crystal, space group, system, method, remark, result
ordered Sc0.5In0.5N, P3m1, -, DFT (r2SCAN), doubtful, hole mass (harmonic mean over directions) 0.583 m_e
Pb5S2Se3, R-3m, +1% uniaxial strain along [11-20], DFT (PBE), doubtful, hole mass (harmonic mean over directions) 0.140 m_e
Ca2ZrTiO6, P4/mmm, -, DFT (PBEsol), doubtful, hole mass (harmonic mean over directions) 1.257 m_e
ordered Ga0.5Al0.5BN2, Cm, +2.4% biaxial strain in the (001) plane, DFT (PBEsol), -, "hole mass (harmonic mean over directions) 0.661 m_e; energy relative to the unstrained cell 14.44 meV/atom; mean in-plane stress, positive in tension 11.44 GPa"